Calculations on a Zn atom (bonded to 4 O; 3.73 Å from the defect) at an O vacancy (charge +2; the missing O was bonded to 1 In, 2 Ga and 1 Zn; nearest metals Ga at 1.9 Å, Ga at 2.0 Å, Zn at 2.1 Å, In at 2.5 Å and Zn at 3.7 Å) in a-InGaZnO4 at a low density of 5.24 g/cm³ with HSE06 on r2SCAN geometries (remark: such values missed their lab check; a learned potential made the glass; includes a lasting rearrangement of the glass) yield a ⁶⁷Zn NQCC (C_Q) of 24.4 MHz.